Computed values

r2SCAN+U run on Fe2MoO6 (space group I41md) finished: formation energy from the elements = -1.73 eV atom⁻¹
r2SCAN meta-GGA run on Ca3Zn3Sc2S9 (space group C2/c, No. 15) finished: formation energy from the elements = -1.74 eV atom⁻¹
r2SCAN+rVV10 run on Ta2S5 (space group C2/c, No. 15) finished: calculated minimum direct band gap = 0.36 eV
r2SCAN+U run on PdRu2O4 (space group P-1) finished: largest atom-resolved magnetic moment = 0.66 Bohr magnetons, μ_0M_s = 0.00 T
r2SCAN meta-GGA run on (310)-oriented Li8Au surface (space group I4/mmm, No. 139) finished: surface formation energy = 0.50 J m⁻²
r2SCAN+rVV10 run on Cu2MgSiTe3S (space group Cm) finished: average volume per atom = 24.9 Å3/atom
r2SCAN meta-GGA run on RbNaCoMnSe3 (space group Pccn, No. 56) finished: formation energy from the elements = -0.99 eV atom⁻¹
r2SCAN meta-GGA run on Ga2Ge7 (space group P21/m, No. 11) finished: mass density = 5.37 g/cm^3, signed distance to the hull of all other phases (positive above) = 40 meV atom⁻¹, cohesive energy E_c = 3.61 eV atom⁻¹, electronic density of states at the Fermi level N(E_F) = 0.15 per eV per atom